Q: What does HSE06 ΔSCF on r2SCAN+rVV10 geometries give for a surface Zr atom (bonded to 6 O, and to Cl of the adsorbate; 1.5 Å below the adsorbate-free surface's top heavy atom; one of 2 alike) beside reacted PCl3 (split into ClP (on O) and 2 × Cl (on Zr)) on hydroxylated (1̄11) face of monoclinic-phase ZrO₂ bearing 4.5 bridging OH groups per square nanometer (surface concentration Γ = 0.75 nm⁻²) (remark: its lab check passed, but had no case like this; other products may be lower; less sure for a transition metal in a compound)?
A: The Zr 3d5/2 relative binding energy (substrate line set to zero) is 0.17 eV.